According to transition-state theory on optB88-vdW//r²SCAN+rVV10, SiH2I2 adsorbed on a full inhibitor layer of (dimethylamino)trimethylsilane (bound by SiMe3(NMe2) + H* → SiC3H9* + C2H7N; 0.7 per nm²) on SiOCH, modeled as methylated amorphous SiO$_2$ with 2.8 Si-CH$_3$ and 1.4 OH per nm² (cell footprint 1.45 nm²) (remark: not checked against measurements; one patch of a glass that a learned potential made; the slab may have a lower form; with estimated vibrations) has a log10 of the rate coefficient for molecular desorption in s⁻¹ at 250 °C of 11.3 and a log10 of the rate coefficient for molecular desorption in s⁻¹ at 400 °C of 12.5.